Relaxed structures from a DFT study of interstitial H in amorphous In-Ta oxide (In:Ta = 5:1)

They can include metastable forms and reference structures, such as a clean host or a free molecule. Learned potentials proposed many of the starting structures, and made any amorphous part.

A periodic cell (HIn50O100Ta10, charge +1), relaxed in r2SCAN:
161
Lattice="12.8023 0 0 0 12.8023 0 0 0 12.8023" pbc="T T T"
O 6.268 6.629 0.021
O 5.733 1.494 0.103
In 10.764 5.758 0.1
O 4.943 9.557 0.074
O 2.1 3.096 0.226
O 11.463 0.943 0.315
In 7.771 2.014 0.327
O 12.073 4.096 0.349
In 0.75 1.394 0.396
Ta 4.052 2.155 0.405
O 2.979 0.553 0.461
O 8.709 5.836 0.623
In 2.562 5.398 0.695
O 9.568 3.033 0.999
O 0.427 6.204 1.144
O 2.99 7.594 1.06
O 2.787 10.494 1.056
O 8.929 0.263 1.155
O 6.376 11.498 1.233
In 7.616 7.608 1.327
In 5.867 5.066 1.364
O 0.136 10.805 1.488
O 6.999 3.347 1.879
In 1.023 8.06 1.895
In 10.947 10.136 2.031
In 10.486 1.53 2.135
Ta 12.657 4.536 2.179
O 10.774 5.448 2.229
In 4.817 10.456 2.182
O 4.339 2.467 2.266
O 9.458 8.275 2.293
O 0.991 0.441 2.356
In 8.83 4.45 2.425
O 4.138 5.593 2.393
Ta 1.814 11.525 2.389
O 1.716 4.47 2.535
O 6.211 8.69 2.493
O 12.347 2.677 2.559
In 7.936 11.904 2.643
O 7.257 5.847 2.965
O 12.125 8.629 2.954
H 9.051 8.741 3.056
O 3.53 11.896 3.249
O 9.539 10.794 3.371
O 7.812 1.025 3.47
In 6.122 2.163 3.473
In 3.474 3.933 3.637
In 10.879 7.063 3.563
In 3.694 7.191 3.706
O 1.41 10.359 3.778
O 1.665 7.524 3.857
O 4.147 9.295 3.899
O 10.577 0.738 4.022
O 9.619 3.197 3.996
O 6.534 10.934 4.019
In 0.576 1.58 4.14
O 12.389 5.313 4.052
Ta 6.359 8.956 4.396
O 2.499 2.363 4.459
O 5.456 3.796 4.536
O 8.039 8.296 4.649
In 6.543 5.506 4.979
O 9.87 6.013 5.038
O 5.394 7.289 5.04
Ta 9.057 1.387 5.059
O 3.225 5.476 5.088
In 0.097 9.136 5.125
O 10.662 8.497 5.203
In 3.074 10.64 5.182
O 5.591 1.065 5.289
In 1.186 5.805 5.302
O 11.901 10.976 5.319
O 1.493 0.07 5.387
In 10.922 4.172 5.354
O 12.562 2.859 5.485
In 3.456 0.946 5.563
In 9.877 10.78 5.567
O 8.445 12.406 5.673
O 7.807 2.644 5.819
In 6.286 11.879 6.012
O 5.785 9.675 6.126
O 0.262 7.37 6.215
Ta 9.301 7.542 6.259
O 7.75 6.377 6.442
O 4.138 11.937 6.377
O 10.191 1.669 6.613
O 1.569 10.084 6.573
In 0.222 11.972 6.743
In 6.014 2.665 6.787
O 8.872 9.391 6.912
O 5.707 4.758 7.029
O 3.866 2.474 7.075
O 1.498 4.729 7.137
In 3.572 4.727 7.166
In 4.905 8.258 7.331
O 11.516 4.493 7.358
In 0.306 3.034 7.48
O 10.622 11.792 7.678
O 3.657 6.75 7.818
O 10.094 6.877 7.81
O 12.472 0.971 7.856
O 11.786 9.252 7.919
In 12.277 7.159 8.049
O 6.643 11.442 8.077
Ta 10.347 0.925 8.35
In 7.023 5.803 8.312
O 3.882 9.64 8.519
O 6.572 7.898 8.551
In 7.737 9.73 8.649
O 8.536 0.888 8.68
In 1.852 9.819 8.762
O 0.443 11.394 8.842
In 3.714 1.767 9.031
O 5.868 2.477 9.022
O 1.618 2.305 9.106
O 8.383 4.405 9.081
In 10.459 4.777 9.109
Ta 11.256 10.539 9.103
In 4.968 11.238 9.242
O 10.775 2.503 9.366
O 1.269 7.872 9.376
O 3.312 12.577 9.426
O 3.42 4.467 9.514
In 2.886 6.518 9.729
In 7.881 2.434 9.845
O 12.039 6.077 9.775
O 9.527 9.946 9.778
In 0.344 0.627 9.868
O 11.08 12.506 10.119
O 6.087 5.712 10.194
O 6.421 9.764 10.438
O 12.127 9.63 10.577
In 5.143 3.925 10.717
O 8.325 7.355 10.795
In 1.79 3.566 10.892
In 6.172 7.727 10.914
O 3.735 2.274 11.097
O 3.961 7.722 11.103
O 2.574 10.176 11.056
O 10.063 4.63 11.229
In 0.13 7.382 11.189
O 0.111 2.274 11.264
O 5.163 11.831 11.319
In 8.024 5.382 11.437
O 1.768 5.689 11.44
O 9.089 1.633 11.453
In 3.108 12.19 11.532
O 7.082 3.492 11.565
In 9.574 8.883 11.627
O 8.017 11.81 11.58
O 0.964 12.46 11.7
In 10.892 2.756 11.861
In 9.931 12.515 12.063
In 0.087 10.592 12.214
Ta 6.626 10.836 12.184
O 11.147 7.666 12.307
Ta 3.235 8.915 12.408
O 1.095 8.704 12.593
O 4.422 4.223 12.797
O 7.806 9.303 12.778
O 10.639 10.559 12.756

A periodic cell (HIn50O100Ta10, charge +1), relaxed in HSE06:
161
Lattice="12.8023 0 0 0 12.8023 0 0 0 12.8023" pbc="T T T"
O 6.285 6.614 0.035
O 5.742 1.513 0.084
In 10.781 5.753 0.115
O 4.921 9.556 0.096
O 2.104 3.077 0.201
O 11.471 0.946 0.317
In 7.772 2.022 0.331
O 3.007 0.559 0.412
In 0.765 1.378 0.373
Ta 4.064 2.166 0.385
O 12.059 4.079 0.378
O 8.732 5.833 0.615
In 2.554 5.383 0.677
O 9.566 3.022 1.019
O 2.965 7.558 1.024
O 2.753 10.449 1.089
O 8.92 0.271 1.165
O 0.408 6.185 1.153
O 6.392 11.464 1.246
In 7.624 7.586 1.34
In 5.867 5.055 1.363
O 0.117 10.831 1.49
O 6.998 3.347 1.877
In 1.019 8.024 1.887
In 10.94 10.127 2.026
In 10.495 1.52 2.125
O 4.346 2.473 2.246
Ta 12.657 4.525 2.189
O 10.778 5.445 2.246
In 4.816 10.443 2.178
O 1.025 0.447 2.342
O 9.455 8.265 2.308
In 8.835 4.439 2.424
O 4.138 5.587 2.379
Ta 1.798 11.509 2.399
O 1.72 4.447 2.502
O 6.23 8.687 2.495
O 12.339 2.675 2.587
In 7.934 11.909 2.657
O 12.129 8.627 2.937
O 7.276 5.83 2.956
H 9.047 8.728 3.066
O 3.522 11.863 3.227
O 9.539 10.793 3.359
O 7.767 1.018 3.485
In 6.101 2.168 3.477
In 3.478 3.943 3.622
In 10.891 7.067 3.556
In 3.7 7.171 3.694
O 1.683 7.513 3.83
O 1.381 10.384 3.809
O 4.141 9.276 3.873
O 10.501 0.735 3.995
O 9.592 3.217 4.033
O 6.531 10.919 4.032
In 0.631 1.613 4.125
O 12.412 5.303 4.058
O 2.544 2.361 4.446
Ta 6.343 8.94 4.392
O 5.459 3.814 4.514
O 8.025 8.301 4.665
In 6.553 5.503 4.965
O 9.911 6.026 5.042
O 5.405 7.26 4.978
Ta 9.025 1.39 5.057
O 3.215 5.474 5.078
In 0.072 9.169 5.142
O 10.662 8.506 5.188
In 3.088 10.61 5.163
O 5.577 1.078 5.309
In 10.937 4.165 5.348
In 1.192 5.837 5.303
O 1.48 0.125 5.417
O 11.876 10.99 5.371
O 12.553 2.829 5.484
In 3.456 0.952 5.588
In 9.852 10.785 5.556
O 8.425 12.398 5.667
O 7.783 2.63 5.836
In 6.269 11.868 5.999
O 5.708 9.645 6.104
O 0.274 7.4 6.215
Ta 9.3 7.541 6.234
O 4.131 11.927 6.327
O 7.77 6.344 6.427
O 10.162 1.636 6.614
O 1.577 10.1 6.564
In 0.224 12 6.747
In 6.002 2.675 6.797
O 8.878 9.39 6.902
O 5.699 4.764 7.028
O 3.864 2.481 7.09
O 1.505 4.715 7.101
In 3.571 4.751 7.168
O 11.506 4.457 7.357
In 4.896 8.29 7.395
In 0.313 3.031 7.463
O 10.601 11.801 7.717
O 3.657 6.77 7.832
O 10.099 6.901 7.782
O 12.454 0.983 7.874
O 11.801 9.279 7.944
In 12.251 7.199 8.032
O 6.632 11.386 8.054
In 7.029 5.801 8.3
Ta 10.329 0.927 8.352
O 6.594 7.897 8.531
O 3.867 9.673 8.551
In 7.76 9.713 8.65
O 8.529 0.897 8.711
In 1.836 9.825 8.736
O 0.451 11.412 8.832
In 3.721 1.789 9.039
O 5.881 2.503 9.022
O 1.617 2.309 9.11
O 8.402 4.433 9.099
In 10.483 4.761 9.114
Ta 11.259 10.563 9.121
In 5 11.234 9.268
O 10.756 2.498 9.372
O 1.279 7.89 9.377
O 3.382 12.601 9.433
O 3.424 4.493 9.51
O 12.034 6.111 9.74
In 2.885 6.53 9.744
O 9.54 9.932 9.784
In 0.315 0.648 9.878
In 7.893 2.457 9.852
O 11.078 12.506 10.141
O 6.1 5.723 10.182
O 6.439 9.738 10.449
O 12.141 9.66 10.59
In 5.156 3.949 10.709
O 8.325 7.35 10.804
In 1.8 3.565 10.884
In 6.185 7.71 10.939
O 3.755 2.313 11.083
O 3.965 7.735 11.107
O 2.564 10.185 11.092
O 10.098 4.628 11.235
In 0.112 7.418 11.155
O 0.107 2.285 11.264
O 5.176 11.795 11.332
In 8.059 5.382 11.43
O 1.76 5.676 11.431
O 9.088 1.638 11.471
In 3.12 12.189 11.509
O 7.096 3.513 11.556
In 9.567 8.876 11.631
O 8.021 11.78 11.611
O 0.971 12.467 11.687
In 10.892 2.752 11.875
In 9.919 12.516 12.083
In 0.102 10.602 12.227
Ta 6.633 10.807 12.2
O 11.137 7.644 12.272
Ta 3.22 8.913 12.416
O 1.077 8.697 12.594
O 4.423 4.228 12.789
O 7.804 9.271 12.781
O 10.632 10.553 12.765

A periodic cell (HIn50O100Ta10, charge -1), relaxed in r2SCAN:
161
Lattice="12.8023 0 0 0 12.8023 0 0 0 12.8023" pbc="T T T"
O 6.235 6.779 0.023
O 5.74 1.528 0.113
O 2.113 3.2 0.234
In 10.692 5.823 0.225
O 4.849 9.674 0.187
O 11.46 0.983 0.324
O 2.928 0.681 0.416
In 7.777 2.062 0.361
Ta 4.068 2.224 0.397
O 11.997 4.152 0.419
In 0.743 1.487 0.46
O 8.64 5.739 0.587
In 2.558 5.422 0.741
O 2.603 10.661 0.851
O 9.541 3.05 1.102
O 2.961 7.678 1.144
O 8.929 0.287 1.161
O 0.396 6.214 1.182
In 5.893 5.165 1.313
In 7.655 7.668 1.319
O 6.391 11.578 1.257
O 0.027 10.723 1.521
O 9.607 8.245 1.797
O 6.956 3.393 1.917
In 0.944 8.069 1.96
In 10.817 10.028 1.972
In 10.496 1.526 2.169
O 4.319 2.477 2.269
Ta 12.636 4.58 2.256
In 4.902 10.489 2.285
Ta 1.734 11.471 2.338
O 0.953 0.391 2.354
O 10.716 5.498 2.376
O 4.133 5.584 2.38
O 12.424 2.658 2.502
In 8.764 4.456 2.544
O 6.244 8.763 2.497
O 1.713 4.508 2.551
In 7.955 11.933 2.677
O 7.219 6.03 2.788
O 12.045 8.58 3.041
O 3.48 11.822 3.168
O 9.534 10.807 3.354
O 7.835 1.067 3.49
In 6.11 2.178 3.482
In 10.397 7.316 3.495
In 3.453 3.923 3.658
In 3.72 7.195 3.687
O 1.411 10.234 3.711
O 1.68 7.474 3.864
O 10.654 0.664 4.021
O 4.178 9.274 3.975
O 6.526 10.919 4.011
O 9.715 3.104 4.055
O 12.451 5.119 4.13
In 0.524 1.521 4.15
O 2.457 2.328 4.443
Ta 6.468 8.879 4.396
O 5.384 3.741 4.619
H 8.071 4.497 4.639
O 8.155 8.21 4.568
In 6.657 5.477 4.955
O 5.476 7.234 4.971
Ta 9.114 1.349 5.088
O 3.246 5.489 5.096
In 0.018 9.116 5.113
O 10.014 6.116 5.171
In 2.994 10.622 5.158
O 5.565 1.033 5.258
In 1.204 5.836 5.291
O 10.611 8.627 5.257
O 11.922 11.006 5.328
In 10.966 4.179 5.371
O 1.514 12.79 5.362
O 12.529 2.739 5.549
In 9.89 10.739 5.518
In 3.444 0.927 5.553
O 8.467 12.34 5.635
O 7.829 2.403 5.997
In 6.29 11.855 5.993
O 5.973 9.617 6.144
O 0.248 7.367 6.221
O 4.137 11.885 6.316
Ta 9.357 7.54 6.399
O 10.248 1.569 6.638
O 7.717 6.585 6.563
O 1.532 10.058 6.582
In 5.97 2.687 6.739
In 0.221 11.964 6.77
O 8.869 9.391 6.973
O 3.842 2.456 7.082
O 1.513 4.732 7.122
O 5.729 4.774 7.061
In 3.588 4.761 7.163
In 4.945 8.3 7.334
O 11.535 4.476 7.369
In 0.329 3.03 7.501
O 10.659 11.777 7.708
O 3.69 6.793 7.811
O 12.521 0.957 7.907
O 10.151 6.845 7.933
O 11.768 9.188 7.962
In 12.356 7.104 8.077
O 6.594 11.486 8.086
Ta 10.381 0.898 8.399
In 7.011 5.838 8.351
O 3.879 9.677 8.474
O 8.573 0.865 8.746
O 6.533 7.944 8.654
In 7.711 9.786 8.671
In 1.851 9.821 8.78
O 0.435 11.376 8.859
In 3.714 1.764 9.049
O 5.861 2.487 9.023
O 1.626 2.341 9.139
O 8.394 4.431 9.111
In 10.503 4.76 9.137
Ta 11.257 10.506 9.115
In 4.935 11.258 9.286
O 10.81 2.507 9.366
O 1.297 7.863 9.388
O 3.429 4.525 9.502
O 3.265 12.591 9.465
In 2.953 6.57 9.748
In 7.88 2.437 9.845
O 12.199 5.944 9.759
O 9.509 9.976 9.806
In 0.353 0.637 9.919
O 11.084 12.521 10.145
O 6.093 5.743 10.228
O 6.356 9.853 10.449
O 12.142 9.634 10.584
In 5.159 3.945 10.698
O 8.339 7.383 10.808
In 1.801 3.617 10.897
In 6.201 7.793 10.945
O 2.568 10.151 11.004
O 3.74 2.345 11.089
O 10.111 4.673 11.241
In 0.172 7.303 11.209
O 3.971 7.772 11.155
O 0.131 2.316 11.309
In 8.067 5.381 11.387
O 5.105 11.889 11.355
O 9.11 1.698 11.481
O 1.823 5.735 11.479
O 7.088 3.5 11.555
O 7.958 11.93 11.579
In 3.047 12.155 11.605
In 9.576 8.895 11.666
O 0.922 12.453 11.733
In 10.899 2.813 11.924
In 9.917 12.557 12.065
O 11.162 7.613 12.183
In 0.055 10.581 12.241
Ta 6.602 10.928 12.209
Ta 3.196 8.952 12.446
O 1.076 8.686 12.607
O 7.731 9.377 12.703
O 10.601 10.591 12.699
O 4.463 4.263 12.784

A periodic cell (HIn50O100Ta10, charge -1), relaxed in HSE06:
161
Lattice="12.8023 0 0 0 12.8023 0 0 0 12.8023" pbc="T T T"
O 6.257 6.766 0.032
O 5.746 1.548 0.097
O 2.114 3.193 0.21
In 10.715 5.808 0.226
O 4.809 9.684 0.229
O 11.469 0.994 0.325
O 2.947 0.695 0.36
In 0.763 1.462 0.416
In 7.777 2.074 0.367
Ta 4.08 2.238 0.381
O 11.988 4.124 0.444
O 8.675 5.74 0.571
In 2.542 5.404 0.729
O 2.526 10.651 0.833
O 9.535 3.044 1.119
O 2.933 7.649 1.104
O 8.922 0.3 1.169
O 0.391 6.183 1.191
In 5.889 5.163 1.315
In 7.673 7.649 1.33
O 6.423 11.548 1.269
O 12.785 10.776 1.533
O 9.616 8.229 1.821
O 6.951 3.395 1.916
In 0.942 8.024 1.953
In 10.804 10.017 1.971
In 10.502 1.525 2.161
O 1.002 0.415 2.336
O 4.32 2.482 2.251
Ta 12.633 4.556 2.266
In 4.935 10.475 2.304
Ta 1.714 11.466 2.333
O 10.729 5.483 2.38
O 4.122 5.583 2.362
O 12.4 2.651 2.548
In 8.767 4.448 2.537
O 1.71 4.469 2.533
O 6.268 8.752 2.503
In 7.964 11.944 2.694
O 7.24 6.01 2.766
O 12.063 8.584 3.028
O 3.474 11.772 3.124
O 9.515 10.782 3.346
O 7.777 1.059 3.503
In 6.086 2.187 3.489
In 10.441 7.3 3.487
In 3.463 3.938 3.647
In 3.724 7.173 3.689
O 1.385 10.261 3.73
O 1.695 7.459 3.84
O 10.524 0.622 3.978
O 4.173 9.247 3.964
O 6.516 10.901 4.018
In 0.617 1.571 4.134
O 9.7 3.104 4.083
O 12.47 5.111 4.139
Ta 6.453 8.855 4.402
O 2.524 2.333 4.452
O 5.381 3.758 4.605
H 8.08 4.484 4.636
O 8.138 8.207 4.6
In 6.675 5.463 4.943
O 5.493 7.193 4.908
Ta 9.077 1.347 5.084
O 3.232 5.491 5.093
In -0.001 9.148 5.119
In 2.998 10.592 5.135
O 10.026 6.114 5.152
O 10.613 8.626 5.236
O 5.554 1.042 5.285
In 1.203 5.86 5.298
O 1.51 0.039 5.386
In 10.977 4.163 5.362
O 11.892 11.015 5.374
O 12.53 2.707 5.539
In 9.862 10.734 5.5
In 3.454 0.926 5.592
O 8.44 12.326 5.635
O 7.801 2.407 5.996
In 6.278 11.84 5.984
O 5.922 9.58 6.135
O 0.266 7.401 6.222
O 4.135 11.861 6.261
Ta 9.35 7.536 6.365
O 10.217 1.545 6.632
O 7.732 6.554 6.564
O 1.537 10.083 6.575
In 5.963 2.695 6.752
In 0.222 11.988 6.768
O 8.873 9.382 6.963
O 3.849 2.453 7.104
O 1.522 4.713 7.092
O 5.715 4.775 7.069
In 3.587 4.787 7.168
O 11.522 4.425 7.36
In 4.936 8.336 7.407
In 0.337 3.023 7.479
O 10.637 11.793 7.747
O 3.693 6.813 7.831
O 12.501 0.969 7.916
O 10.167 6.859 7.888
O 11.779 9.232 7.984
In 12.336 7.174 8.068
O 6.588 11.433 8.072
In 7.011 5.832 8.345
Ta 10.362 0.906 8.396
O 3.867 9.716 8.504
O 6.552 7.944 8.655
In 7.734 9.768 8.672
O 8.564 0.884 8.766
In 1.841 9.842 8.775
O 0.443 11.402 8.849
O 5.873 2.513 9.033
In 3.726 1.78 9.062
O 1.629 2.341 9.137
O 8.413 4.456 9.124
In 10.524 4.759 9.127
Ta 11.258 10.541 9.139
In 4.971 11.252 9.32
O 10.793 2.503 9.372
O 1.302 7.889 9.391
O 3.429 4.556 9.508
O 3.335 12.608 9.477
O 12.182 5.996 9.721
In 2.947 6.588 9.764
O 9.52 9.966 9.81
In 0.323 0.66 9.921
In 7.893 2.462 9.853
O 6.108 5.751 10.222
O 11.077 12.529 10.163
O 6.373 9.831 10.465
O 12.149 9.677 10.602
In 5.173 3.967 10.693
O 8.347 7.38 10.816
In 1.815 3.618 10.886
In 6.218 7.778 10.963
O 2.557 10.154 11.014
O 3.757 2.384 11.077
O 10.146 4.666 11.234
In 0.161 7.327 11.185
O 3.972 7.79 11.161
O 0.132 2.327 11.3
In 8.102 5.383 11.381
O 5.113 11.852 11.379
O 9.107 1.701 11.499
O 1.801 5.731 11.469
O 7.103 3.522 11.55
O 7.961 11.904 11.602
In 3.053 12.147 11.586
In 9.578 8.888 11.667
O 0.925 12.461 11.715
In 10.901 2.807 11.924
In 9.905 12.56 12.086
O 11.156 7.593 12.166
Ta 6.613 10.902 12.227
In 0.062 10.594 12.265
Ta 3.175 8.957 12.452
O 1.051 8.683 12.612
O 7.734 9.351 12.709
O 10.585 10.586 12.708
O 4.464 4.268 12.78

A periodic cell (HIn50O100Ta10, charge +1), relaxed in r2SCAN:
161
Lattice="12.8023 0 0 0 12.8023 0 0 0 12.8023" pbc="T T T"
O 4.455 4.238 0.003
O 5.749 1.497 0.109
O 6.29 6.702 0.069
O 4.925 9.583 0.071
O 2.121 3.103 0.205
In 10.755 5.78 0.155
O 11.473 0.944 0.291
In 7.78 2.021 0.33
In 0.756 1.421 0.403
Ta 4.066 2.163 0.405
O 12.046 4.102 0.378
O 2.997 0.565 0.451
O 8.69 5.778 0.632
In 2.605 5.396 0.688
O 9.574 3.01 1.017
O 0.419 6.195 1.139
O 3.006 7.583 1.065
O 2.762 10.47 1.064
O 8.944 0.236 1.161
O 6.343 11.517 1.222
In 7.69 7.662 1.346
In 5.925 5.105 1.361
O 0.118 10.772 1.459
O 7.003 3.355 1.887
In 1.02 8.029 1.918
In 10.943 9.979 1.865
O 9.575 8.311 1.991
In 10.531 1.516 2.117
Ta 12.682 4.552 2.206
In 4.81 10.441 2.184
O 0.989 0.416 2.344
O 4.334 2.467 2.27
O 10.787 5.464 2.292
In 8.851 4.421 2.44
O 4.196 5.599 2.404
Ta 1.787 11.492 2.391
O 12.402 2.655 2.524
O 1.762 4.481 2.49
O 6.212 8.689 2.492
In 7.878 11.956 2.62
O 7.322 5.843 3.009
O 12.126 8.608 2.994
O 3.508 11.872 3.237
O 9.483 10.676 3.34
H 9.08 9.781 3.398
O 7.788 1.038 3.47
In 6.109 2.178 3.476
In 10.608 7.222 3.46
In 3.489 3.954 3.635
In 3.733 7.197 3.695
O 1.704 7.5 3.845
O 1.382 10.333 3.783
O 4.159 9.299 3.919
O 10.494 0.644 3.956
O 9.66 3.173 4.013
O 6.559 10.928 3.999
In 0.635 1.587 4.119
O 12.474 5.17 4.081
Ta 6.389 8.941 4.393
O 2.528 2.383 4.481
O 5.457 3.794 4.563
O 8.082 8.303 4.618
In 6.561 5.499 4.993
O 5.428 7.289 5.044
Ta 9.065 1.378 5.051
O 3.253 5.492 5.089
O 9.955 6.072 5.053
In 0.031 9.158 5.119
O 10.62 8.597 5.215
In 3.052 10.648 5.178
O 5.604 1.059 5.297
In 10.977 4.185 5.325
In 1.213 5.855 5.294
O 11.895 11.037 5.337
O 1.542 0.048 5.368
O 12.511 2.728 5.504
In 3.482 0.947 5.576
O 8.444 12.376 5.654
O 7.816 2.643 5.807
In 9.913 10.814 5.784
In 6.297 11.865 6.008
O 5.834 9.671 6.125
O 0.25 7.396 6.202
Ta 9.327 7.54 6.287
O 4.153 11.919 6.377
O 7.779 6.384 6.451
O 10.186 1.591 6.605
O 1.553 10.094 6.577
In 0.262 11.996 6.748
In 6.032 2.671 6.788
O 5.727 4.768 7.038
O 8.846 9.368 6.964
O 3.884 2.482 7.076
O 1.506 4.727 7.106
In 3.583 4.733 7.153
O 11.52 4.468 7.338
In 4.919 8.275 7.331
In 0.32 3.03 7.46
O 10.591 11.775 7.704
O 3.666 6.762 7.801
O 10.129 6.875 7.828
O 12.473 0.966 7.868
O 11.771 9.265 7.914
In 12.312 7.174 8.054
O 6.655 11.447 8.079
In 7.026 5.819 8.329
Ta 10.349 0.923 8.372
O 3.879 9.647 8.521
O 6.567 7.899 8.566
O 8.536 0.892 8.692
In 7.731 9.732 8.693
In 1.85 9.822 8.759
O 0.449 11.404 8.847
In 3.727 1.784 9.031
O 5.883 2.49 9.021
O 1.628 2.319 9.096
O 8.396 4.428 9.098
In 10.486 4.777 9.102
Ta 11.277 10.534 9.139
In 4.962 11.263 9.211
O 10.77 2.513 9.357
O 1.285 7.872 9.373
O 3.301 12.593 9.406
O 3.437 4.478 9.504
O 12.108 6.031 9.742
In 2.915 6.529 9.718
O 9.541 9.951 9.8
In 0.355 0.648 9.871
In 7.892 2.445 9.85
O 11.085 12.517 10.107
O 6.1 5.727 10.224
O 6.402 9.777 10.435
O 12.178 9.62 10.564
In 5.157 3.935 10.723
O 8.331 7.363 10.801
In 1.8 3.578 10.879
In 6.184 7.742 10.958
O 3.757 2.287 11.092
O 3.965 7.741 11.101
O 2.519 10.191 11.088
O 10.098 4.658 11.23
In 0.163 7.322 11.195
O 0.117 2.3 11.26
O 5.152 11.848 11.287
In 8.059 5.379 11.421
O 1.798 5.696 11.439
O 9.107 1.65 11.459
In 3.112 12.21 11.517
O 7.097 3.496 11.568
In 9.579 8.873 11.642
O 7.994 11.863 11.568
O 0.976 12.491 11.698
In 10.902 2.782 11.873
In 9.933 12.523 12.045
O 11.17 7.643 12.248
In 0.181 10.583 12.178
Ta 6.618 10.867 12.168
Ta 3.228 8.909 12.419
O 1.1 8.664 12.607
O 7.782 9.344 12.736
O 10.653 10.571 12.666

A periodic cell (HIn50O100Ta10, charge +1), relaxed in HSE06:
161
Lattice="12.8023 0 0 0 12.8023 0 0 0 12.8023" pbc="T T T"
O 4.445 4.243 0.002
O 5.756 1.519 0.091
O 6.297 6.689 0.091
O 4.916 9.575 0.086
O 2.12 3.065 0.183
In 10.762 5.775 0.169
O 11.474 0.948 0.291
In 7.781 2.033 0.331
O 3.041 0.551 0.425
In 0.76 1.402 0.381
Ta 4.074 2.165 0.396
O 12.031 4.093 0.403
O 8.706 5.772 0.623
In 2.601 5.381 0.678
O 9.572 3.005 1.036
O 2.999 7.541 1.044
O 2.747 10.387 1.134
O 8.925 0.257 1.165
O 0.411 6.175 1.152
O 6.354 11.487 1.232
In 5.922 5.093 1.366
In 7.696 7.644 1.359
O 0.124 10.79 1.421
In 10.948 9.973 1.833
O 7.004 3.357 1.887
In 1.021 7.997 1.911
O 9.579 8.301 1.989
In 10.533 1.508 2.108
Ta 12.683 4.542 2.214
In 4.81 10.429 2.184
O 1.012 0.418 2.328
O 4.346 2.471 2.256
O 10.795 5.465 2.308
In 8.857 4.417 2.44
O 4.2 5.588 2.404
Ta 1.772 11.478 2.401
O 12.391 2.652 2.545
O 1.768 4.454 2.455
O 6.231 8.69 2.499
In 7.875 11.961 2.626
O 7.338 5.83 3.002
O 12.133 8.618 2.973
O 3.498 11.845 3.223
O 9.485 10.684 3.284
In 10.616 7.236 3.448
H 9.09 9.794 3.355
O 7.751 1.029 3.489
In 6.096 2.183 3.48
In 3.491 3.957 3.628
In 3.735 7.177 3.689
O 1.717 7.492 3.822
O 1.339 10.371 3.811
O 10.446 0.658 3.935
O 4.151 9.28 3.898
O 6.555 10.918 4.012
In 0.667 1.611 4.107
O 9.628 3.197 4.053
O 12.505 5.149 4.088
Ta 6.37 8.931 4.395
O 2.56 2.373 4.459
O 5.466 3.807 4.55
O 8.059 8.302 4.648
In 6.568 5.502 4.979
O 9.998 6.093 5.046
O 5.434 7.264 4.99
Ta 9.043 1.381 5.051
O 3.237 5.487 5.082
In 12.801 9.187 5.125
O 10.612 8.613 5.202
In 3.064 10.626 5.154
O 5.588 1.071 5.312
In 10.991 4.182 5.318
In 1.213 5.882 5.3
O 1.526 0.1 5.394
O 11.869 11.049 5.388
O 12.513 2.715 5.501
In 3.478 0.952 5.593
O 8.432 12.364 5.646
O 7.798 2.611 5.838
In 9.895 10.825 5.823
In 6.282 11.858 5.993
O 5.756 9.646 6.108
O 0.261 7.428 6.205
Ta 9.322 7.536 6.261
O 4.145 11.912 6.328
O 7.803 6.34 6.438
O 10.168 1.553 6.603
O 1.56 10.107 6.552
In 6.014 2.686 6.789
In 0.261 12.024 6.75
O 5.714 4.778 7.038
O 8.851 9.36 6.967
O 3.878 2.494 7.082
O 1.511 4.72 7.083
In 3.578 4.76 7.154
O 11.508 4.437 7.333
In 0.323 3.032 7.444
In 4.906 8.309 7.398
O 10.566 11.776 7.738
O 3.661 6.784 7.816
O 10.135 6.894 7.798
O 12.457 0.978 7.882
In 12.284 7.209 8.041
O 11.797 9.291 7.95
O 6.645 11.39 8.054
In 7.026 5.815 8.318
Ta 10.332 0.924 8.375
O 6.586 7.893 8.544
O 3.851 9.677 8.563
O 8.529 0.902 8.717
In 7.75 9.709 8.702
In 1.814 9.81 8.693
O 0.463 11.42 8.833
In 3.735 1.817 9.034
O 5.892 2.52 9.018
O 1.627 2.327 9.099
O 8.41 4.453 9.114
In 10.503 4.763 9.102
Ta 11.28 10.558 9.167
In 4.989 11.26 9.227
O 10.747 2.511 9.351
O 1.288 7.886 9.379
O 3.376 12.626 9.404
O 3.44 4.501 9.509
O 12.1 6.056 9.709
In 2.912 6.54 9.733
O 9.557 9.934 9.805
In 0.328 0.678 9.874
In 7.899 2.466 9.852
O 11.083 12.523 10.115
O 6.112 5.738 10.218
O 6.418 9.748 10.441
O 12.189 9.669 10.591
In 5.167 3.957 10.723
O 8.333 7.36 10.819
In 1.806 3.573 10.877
In 6.2 7.726 10.992
O 3.773 2.316 11.083
O 3.965 7.755 11.101
O 10.125 4.654 11.232
In 0.154 7.319 11.178
O 2.488 10.225 11.182
O 0.101 2.319 11.254
O 5.166 11.81 11.289
In 8.092 5.377 11.411
O 1.786 5.68 11.435
O 9.105 1.655 11.471
In 3.139 12.235 11.485
O 7.107 3.515 11.559
O 7.997 11.833 11.594
In 9.578 8.871 11.652
O 0.999 12.529 11.674
In 10.897 2.782 11.889
In 9.922 12.52 12.066
O 11.164 7.616 12.217
In 0.291 10.582 12.16
Ta 6.624 10.836 12.182
Ta 3.225 8.896 12.441
O 1.098 8.622 12.606
O 7.772 9.311 12.737
O 10.614 10.565 12.67
